crystal  symmetry  system  method  remark  result
gallium nitride  -  interstitial tantalum atom, net magnetization 1 μB (q = +2), 0 μB (q = +1), metastable geometry for q = +2  r²SCAN  the same atoms are lower as another defect; such energies were too low in their lab check  Eem^vert (e⁻ capture, initial q = +2) 0.20 eV; vertical electron photoionization energy of the defect in charge state +1 1.64 eV; classical (Franck-Condon) emission energy for radiative hole capture at charge +1 0.73 eV; vertical photoionization energy for hole emission from charge state +2 2.16 eV
hexagonal lanthanum oxide  -  lanthanum-site cobalt, spin magnetic moments of 5 and 4 μB in charge states +1 and 0, respectively  HISS  such values missed their lab check  Eem^vert (e⁻ capture, initial q = +1) 3.66 eV
silicon  -  nitrogen–sulfur defect pair (N_Si–S_Si), spin magnetic moments of 0 and 1 μB in charge states +1 and 0, respectively  r²SCAN  depends on the cell's size; such energies were too low in their lab check  Eem^vert (e⁻ capture, initial q = +1) 0.05 eV; vertical electron photoionization energy of the defect in charge state 0 0.08 eV; classical (Franck-Condon) emission energy for radiative hole capture at charge 0 0.69 eV; vertical photoionization energy for hole emission from charge state +1 0.72 eV
α-Al2O3  R-3c  interstitial W, net spin 1 μB at charge +5 and 0 μB at charge +4  DD-r2SCAN  one charge is never the lowest (negative U); the same atoms are lower as another defect; it has rearranged away from the named sites; a lower electronic state was found; an unsure charge correction; such values missed their lab check  Eem^vert (e⁻ capture, initial q = +5) 4.62 eV; vertical electron photoionization energy of the defect in charge state +4 8.38 eV; classical (Franck-Condon) emission energy for radiative hole capture at charge +4 1.77 eV; vertical photoionization energy for hole emission from charge state +5 5.53 eV
zinc-blende CdTe  F-43m  Sb on Cd's site, net spin 1 μB at charge +2 and 0 μB at charge +1  HISS  such values missed their lab check  Eem^vert (e⁻ capture, initial q = +2) 1.35 eV; vertical photoionization energy for hole emission from charge state +2 0.50 eV
β-Ga2O3  C2/m  Bi on Ga's site, on the Ga site with 6 O neighbours at a mean 2.00 Å, net spin 1 μB at charge +1 and 0 μB at charge 0  HISS  the host also self-traps holes; such values missed their lab check  classical (Franck-Condon) emission energy for radiative hole capture at charge 0 1.57 eV; vertical photoionization energy for hole emission from charge state +1 3.80 eV
sinoite (disilicon dinitride oxide)  -  silicon-site antimony, spin magnetic moments of 0 and 1 μB in charge states +1 and 0, respectively  r²SCAN  such energies were too low in their lab check  Eem^vert (e⁻ capture, initial q = +1) 1.60 eV; vertical electron photoionization energy of the defect in charge state 0 4.87 eV; classical (Franck-Condon) emission energy for radiative hole capture at charge 0 0.76 eV; vertical photoionization energy for hole emission from charge state +1 4.03 eV
aluminum nitride  -  magnesium–hydrogen defect pair (Mg_Al–H_i), spin magnetic moments of 1 and 0 μB in charge states +1 and 0, respectively  HSE06  such energies were too low in their lab check  Eem^vert (e⁻ capture, initial q = +1) 4.69 eV; vertical photoionization energy for hole emission from charge state +1 0.90 eV
bixbyite In2O3  Ia-3  Ru on In's site, on the In site with 6 O neighbours at a mean 2.18 Å, net spin 2 μB at charge +1 and 1 μB at charge 0  HISS  the host also self-traps holes; such values missed their lab check  classical (Franck-Condon) emission energy for radiative hole capture at charge 0 1.93 eV
zinc selenide  -  zinc-site iron, spin magnetic moments of 5 and 4 μB in charge states +1 and 0, respectively  HISS  such values missed their lab check  Eem^vert (e⁻ capture, initial q = +1) 2.46 eV; vertical photoionization energy for hole emission from charge state +1 0.40 eV
monoclinic zirconia  P21/c  interstitial carbon atom, net magnetization 0 μB (q = +4), 1 μB (q = +3), metastable geometry for q = +4  HISS  one charge is never the lowest (negative U); such values missed their lab check  Eem^vert (e⁻ capture, initial q = +4) 0.80 eV; vertical electron photoionization energy of the defect in charge state +3 5.23 eV
ordered Hf0.5Zr0.5O2  Pc  silicon–vacancy defect pair (Si_Hf–V_O), O site, 2 Hf + 1 Zr neighbours at a mean 2.11 Å, net moment 0 μB at charge +2 and 1 μB at charge +1  HISS  one charge is never the lowest (negative U); the host also self-traps holes; such values missed their lab check  classical (Franck-Condon) emission energy for radiative hole capture at charge +1 3.48 eV; vertical photoionization energy for hole emission from charge state +2 6.15 eV